{"formula": "monoclinic HfO2(001) slab supported on non-crystalline SiO2", "case": "Hf atom (bonded to 8 O at 2.05 to 2.60 Å; 3.3 Å from the defect's centre; 1.4 Å into the monoclinic HfO2 from the interface) at an O vacancy with added N (charge +2; spin moment 1 μB; 0.3 Å into the amorphous SiO2 from the interface) in a stack", "xc": "r2SCAN ΔSCF on HSE06 geometries", "remark": "atoms' shifts narrowly missed their lab check; one small model of the interface; the mean of any spin-split line; includes a wider rearrangement of the stack; atoms move off their sites; the frozen core made Hf's shifts 21% too large in test molecules", "ΔBE of Hf 4f (reference: mean line inside monoclinic HfO2, defect absent) [eV]": 1.04}